DFT results

Compound & Symmetry & Case & Functional & Result \\
\hline
monoclinic CuZr2 & C2/m & at 7.5 GPa & optPBE-vdW & N(E) within ~0.2 eV of EF 0.970 states/eV per atom \\
tetragonal MoPt3 & I4/mmm & - & HSE06 & N(E) within ~0.2 eV of EF 0.535 states/eV per atom; ⟨vF⟩ 5.890 10⁵ m/s \\